Task: estimate the PBEsol on r²SCAN geometries result for migration of the cobalt interstitial in molybdenum disilicide in I4/mmm (remark: not checked against measurements).
Answer: migration barrier within the (001) plane 3.33 eV and upper bound on the migration barrier for three-dimensional diffusion 3.59 eV

Task: estimate the HSE06 ΔSCF on r²SCAN geometries result for F on O's site next to F on O's site in cubic Sc2O3 in Ia-3 (charge 0, atom: F with 3 Sc at 2.06 to 2.21 Å, 1 F at 2.35 Å and 2 O at 2.39 to 2.62 Å, part of the defect) (remark: such values missed their lab check, which had only other elements).
Answer: F 1s XPS chemical shift vs. F on the O site (q = +1) -1.78 eV

Q: What does RPBE//rev-vdW-DF2 give for SiH3* on Ni/Si-terminated NiSi(111) with 1.9 EtCp/nm² (surface cell area 1.54 nm²) (remark: the same calculation in rev-vdW-DF2 missed its lab check on clean surfaces; the clean surface's cell may differ in width)?
A: The ΔΔE_ads vs. clean surface (positive = weaker binding) is 0.04 eV.

Task: estimate the TASK on r²SCAN geometries result for InGaZnO4 (space group R3m) doped with 1.4×10²¹ cm⁻³ Mn on 11.1% of the Ga sites (gallium and zinc occupying different crystal layers, neutral dopant superlattice, r2SCAN cell parameters of the undoped host, SOC excluded) (remark: not checked against measurements).
Answer: ⟨E⟩ of the spin-majority Mn d level in the valence band w.r.t. the valence band top -0.090 eV, bottom of the majority-spin Mn d level in the valence band (above the valence band edge) -0.20 eV, top of the majority-spin Mn-d-derived valence-band states above the valence band maximum 0.00 eV, occupancy of the spin-majority Mn-derived d level in the VB 100 % and share on Mn of the majority-spin Mn d level in the valence band 34 %

Task: estimate the optB88-vdW on rev-vdW-DF2 geometries result for an ordered monolayer of the thiol C12H10S (R-SH → RS* + ½ H2, R = biphenyl-4-yl) on bare Co(0001) (3.17 molecules per nm², 1 per cell) (remark: not checked against measurements; noisy by about 0.05 eV).
Answer: work function Φ of the uncoated substrate 5.23 eV

Task: estimate the r²SCAN result for Ti-doped 4H-SiC (P6₃mc, 3.0×10²¹ cm⁻³, 6.25% of C sites substituted) (ordered array of neutral impurities on quasi-cubic (k) sites, 4 nearest-neighbor Si, pure host's r2SCAN lattice, local symmetry C1h, spin-orbit coupling neglected) (remark: not checked against measurements; the structure may be peculiar to so small a cell).
Answer: theoretical mean energy of the third-lowest impurity band in the gap (above the valence band edge) 2.21 eV, theoretical bottom of the third-lowest impurity band in the gap (above the valence band edge) 1.81 eV, theoretical top of the third-lowest impurity band in the gap (above the valence band edge) 2.54 eV, filling of the third-lowest impurity band in the gap 100 %, share on Ti of the third-lowest impurity band in the gap 56 % and share on Ti's neighbors of the third-lowest impurity band in the gap 19 %

Q: What does rev-vdW-DF2 give for a 6-atom Ru cluster on α-cristobalite SiO2(101) with 2.4 OSiMe3 and 2.4 OH per nm² (lowest form found, unreacted with the surface) (remark: the same calculation in r2SCAN+rVV10 missed its lab check; may include a change of the surface itself; an atom lies within the surface; rests on an intact structure that is metastable against reacting with the surface)?
A: The −E_form per atom of the adsorbed cluster, relative to isolated adatoms (positive = stable) is 3.07 eV, the adatom detachment energy (one atom, final state an isolated adatom) is 4.04 eV, the fragmentation energy into adsorbed clusters of 4 and 2 atoms is 5.46 eV and the fragmentation energy into adsorbed clusters of 3 and 3 atoms is 5.95 eV.

Q: What does harmonic transition-state theory on RPBE//rev-vdW-DF2 give for the reaction CH3CNC(CH)CH2* → CH2C(CH)N* + CH3C* on Al/Cu-terminated θ-CuAl2(101) (remark: the surface itself rearranges; a lower minimum than the products' lies just after the saddle)?
A: The log10 of the reverse reaction rate per site in s⁻¹ at unit coverages and 300 °C is -0.6.

Q: What does HISS give for H_i–Si_Hf in monoclinic hafnia in P2_1/c (spin magnetic moments of 1 and 0 μB in charge states 0 and -1, respectively) (remark: one charge is never the lowest (negative U); such values missed their lab check)?
A: The vertical emission energy for radiative electron capture at charge state 0 is 0.61 eV and the vertical optical transition energy for electron ionization at q = -1 is 6.21 eV.

Task: estimate the HSE06 + one-dimensional multiphonon theory result for a vacancy of P in zinc-blende GaP in F-43m (net spin 0 μB at charge -1 and 1 μB at charge -2) (remark: one charge is never the lowest (negative U); such values missed their lab check badly, and real capture can be far faster).
Answer: direct multiphonon electron capture cross-section at 300 K, charge state -1 2.4e-17 cm², direct multiphonon electron capture cross-section at 150 K, charge state -1 9.1e-18 cm², direct multiphonon electron capture cross-section at 450 K, charge state -1 3.4e-17 cm², nonradiative electron capture coefficient at 300 K, direct multiphonon emission, for a center initially in charge state -1 4.5e-10 cm³/s and local Arrhenius activation energy of the electron-capture cross-section σn at about 300 K, trap charge -1 before capture 0.03 eV

Q: What does rev-vdW-DF2 give for the surface reaction cyclo[C(CH2O)CHCHCHCH](ads) → cyclo[C(CHO)CHCHCHCH](ads) + H(ads) on Ir(100)?
A: The length of the breaking C-H bond in the transition state is 1.57 Å, the magnitude of the imaginary vibrational wavenumber at the saddle point, slab kept rigid is 706 cm⁻¹, the net QTAIM charge on the adsorbate in the transition state is -0.49 e and the ZPE(TS) − ZPE(reactant state) is -0.19 eV.

Q: What does r²SCAN give for S_C–S_C in 4H-silicon carbide (4H, q = 0, Cs symmetry)?
A: The average S–Si bond length over 3 bonds to the defect S is 2.159 Å and the total magnetic moment (spin contribution) is 0 μ_B.

Q: What does r²SCAN ΔSCF on r²SCAN+rVV10 geometries give for a surface Si atom (bonded to 4 Ti and 2 Si, and to C of the adsorbate; level with the adsorbate-free surface's top heavy atom; one of 2 alike) beside reacted CF2 (split into CF (on Si and Ti) and F (on Ti)) on pristine (001) facet of C54-type TiSi2 (surface coverage 0.64 nm⁻²) (remark: its lab check passed, but had no case like this; the thin slab distorts; the surface is metastable, as it has a lower form; other products may be lower)?
A: The Si 2p3/2 core-level binding energy (CLBE, Fermi-level reference, aligned to one measured peak) is 99.34 eV, the binding energy offset of the silicon 2p3/2 photoemission peak from the substrate's own peak is 0.37 eV, the Si 2p3/2 BE shift from the substrate line (initial-state part only) is 0.30 eV and the final-state term of ΔEB(Si 2p3/2) relative to the substrate peak is 0.07 eV.

Task: estimate the r²SCAN result for V_Ga–Zn_Ga in IGZO in P2/m (ordered cations, spin moment of 2 μB in the 0 charge state and 1 μB in the -1 charge state) (remark: such energies were too low in their lab check).
Answer: vertical optical transition energy for electron ionization at q = -1 1.77 eV

Q: What does transition-state theory on HSE06-D3(BJ)//r²SCAN+rVV10 with a CCSD(T) cluster correction give for the reaction N-SiH(NMe2)2* + NH2 → N-SiH(NMe2)(NMeCH2)* + NH3 (hydrogen abstraction by a radical; following N-H* + SiH(NMe2)3 → N-SiH(NMe2)2* + HNMe2; the grafted Si is bonded to one NH of the surface) on β-Si3N4(0001) surface with 6.0 NH2/nm² and 6.0 NH/nm² (1.50 nm² supercell) (remark: not checked against measurements; a lower path may exist)?
A: The log10 of the reaction rate per free site (s⁻¹) from the gas phase at 1 Torr and 100 °C is 0.5, the log10 of the reaction rate per free site (s⁻¹) from the gas phase at 1 Torr and 200 °C is 1.1, the log10 of the reaction rate per free site (s⁻¹) from the gas phase at 1 Torr and 300 °C is 1.5 and the log10 of the reaction rate per free site (s⁻¹) from the gas phase at 1 Torr and 400 °C is 1.8.

Task: estimate the HSE06 on r²SCAN geometries result for an O atom (bonded to 4 Zn; 2.83 Å from the defect) at an O vacancy holding two H (charge 0; as two H on metals; the missing O was bonded to 3 In and 1 Zn; nearest metals In at 1.7 Å, Zn at 2.3 Å, In at 2.4 Å, In at 2.7 Å and In at 3.6 Å) in non-crystalline In-Zn oxide of metal composition In:Zn = 1:3 (remark: such values missed their lab check; a learned potential made the glass).
Answer: C_Q(¹⁷O) 2.91 MHz

Task: estimate the r²SCAN+rVV10 result for initially bare Si0.5Ge0.5(100), with buckled dimers (p(2×2)), after adsorbing 9.8 Cl per nm² (1.23 nm² cell) (remark: a rebuilt layer, which a real surface needn't reach; from a provisional projection; one random arrangement of the alloy).
Answer: average ICOHP of intact back bonds to Ge and Si before modification, for surface Si that bonds to 1 added Cl -5.51 eV and ICOHP_avg of unbroken back bonds to Ge and Si (modified surface, surface Si bonded to 1 added Cl) -5.18 eV

Q: What does LAK on r²SCAN geometries give for the 102 O atoms in amorphous phase of In-Ga-Zn-O with 1:4:1 cation stoichiometry (pristine structure from quench run 6) (remark: such values missed their lab check; a learned potential made the glass)?
A: The overall mean magnitude of the ¹⁷O NMR quadrupolar coupling C_Q is 4.54 MHz, the average absolute nuclear quadrupole coupling constant (C_Q) of ¹⁷O for the 86 sites with 3-fold metal coordination is 4.82 MHz and the average absolute nuclear quadrupole coupling constant (C_Q) of ¹⁷O for the 14 sites with 4-fold metal coordination is 2.80 MHz.

Q: What does HSE06 on r²SCAN+rVV10 geometries give for SrZrO3 (perovskite, 8 f.u. cell, 4 Sn in place of Zr) (one quasi-random realization, no residual stress) (remark: not checked against measurements)?
A: The E − 0.5 E(perovskite SrZrO3) − 0.5 E(perovskite SrSnO3) is -37.6 meV per formula unit.

Task: estimate the r²SCAN+rVV10 result for the etch step (*Si)GeI3 + H2O(g) → *SiH + GeI3(OH)(g) (H2O breaking the last Ge-Si back bond) on slab of Si(111) whose top-layer atoms are each capped with one H (1.15 nm² surface cell).
Answer: ΔZPE_ads (before reaction) 0.04 eV and ZPE correction to the reaction energy (separated reactants → separated products) -0.02 eV

Q: What does HSE give for B on Ga's site next to Mg on Ga's site in wurtzite GaN in P63mc (charge 0, spin 1/2, about C1 symmetry, nucleus: N with 4 Ga at 1.94 to 1.96 Å, 2.97 Å from the atom with the most spin)?
A: The l = 1 component of the spin population in the atom's PAW sphere is 0.032 electrons.

Q: What does ωB97M-V//ωB97X-D3(BJ) give for the reactant complex of the gas-phase protolysis SiCl(CH3)2(OH) + H2O → SiCl(CH3)(OH)2 + CH4 (singlet) (remark: not checked against measurements)?
A: The enthalpy change from the free reactants at 298 K is -27.2 kJ/mol.

Task: estimate the r²SCAN ΔSCF on HSE06 geometries result for a Si atom (bonded to 3 O at 1.59 to 1.63 Å and 1 Si at 2.39 Å; 1.1 Å from the defect's centre; 4.2 Å into the amorphous SiO2 from the interface) at an O vacancy (charge 0; 3.1 Å into the amorphous SiO2 from the interface) in a stack of SiO2 on 4H-SiC(11-20) (remark: atoms' shifts narrowly missed their lab check; one small model of the interface; the frozen core made Si's shifts 12% too large in test molecules; includes this model's interface dipole).
Answer: Si 2p CLS vs. the mean BE inside defect-free 4H-SiC 1.75 eV

Task: estimate the r²SCAN result for a regular Si-O bond near the interface of monoclinic HfO2(001) on amorphous SiO2 (0.6 Å into the amorphous SiO2 from interface 1, total charge 0, reaction: Si-O + HCl → Si-Cl + H-O) (remark: one path at one site in one model; the bonds that change differ from those named; an end point may not be fully relaxed; only H's modes are counted; not checked against measurements).
Answer: ZPE(TS) − ZPE(initial state), H isotope -0.078 eV, ΔZPE of the forward barrier for D -0.055 eV, ZPE(transition state) − ZPE(final state) for hydrogen -0.155 eV, ΔE_ZPE,rev (D) -0.110 eV, zero-point vibrational energy (ZPVE) correction to the energy of reaction, with H 0.077 eV and change in reaction energy due to zero-point energy, deuterated 0.055 eV